Calculated properties

According to r2SCAN, a Ga atom (bonded to 4 O; 2.78 Å from the defect) at an O vacancy holding two H (charge +2; as one H on metal and a hydroxyl; the missing O was bonded to 2 In and 2 Zn; nearest metals In at 1.9 Å, Zn at 2.1 Å, Zn at 2.2 Å, Ga at 3.1 Å and In at 3.2 Å) in amorphous In-Ga-Zn oxide (In:Ga:Zn = 1:1:4) (remark: such values missed their lab check; a learned potential made the glass) has a gallium-71 quadrupolar coupling C_Q of -27.5 MHz and an electric field gradient asymmetry parameter of 0.41.